Simulation summary

Q: What does DD-RSH-CAM with spin-orbit coupling give for CaO$_4$Te in Pbcn?
A: The calculated DD-RSH-CAM E$_g$(min. direct) − E$_g$(fundamental) is 0.00 eV.

Task: estimate the r2SCAN meta-GGA result for the (112) facet of InZr$_3$ in I4/mmm.
Answer: work function Φ 4.1 eV